Zr7Pb2C6 (P-3m1) | r²SCAN | formation energy from the elements: -0.8 eV/atom
Ir2Si (No. 164) | r2SCAN+rVV10 | formation energy from the elements: -0.4 eV/atom
Lu3Ti13C8 (R-3m) | r²SCAN | formation energy from the elements: -0.6 eV/atom
S4SiZn2 (No. 82) | r²SCAN | theoretical minimum direct band gap: 3.33 eV